Computed values

- Tl2PtI4 (space group P4/mmm, No. 123): r2SCAN+rVV10 splitting of the top two valence bands 0.17 eV